Simulation summary

* rhombohedral RbRhTe2 in R-3m, No. 166, carriers: electrons: a model fitted to full electron-phonon transport (PBEsol, on bands fitted to HSE06's, with spin-orbit coupling) optimized power factor S²σ for electron doping (directional mean, model calibrated on full matrix elements) 62 μW/(cm K²)